Simulation summary

We ran r²SCAN on the fcc Cu Σ17(410)[001] STGB with a solute Si atom (most compressed Cu substitutional site, solute coverage 1/0.79 nm⁻²) (remark: this method missed its lab check) and found that its dopant or impurity segregation energy, bulk Cu substitutional site as zero (negative if trapped) is -0.32 eV.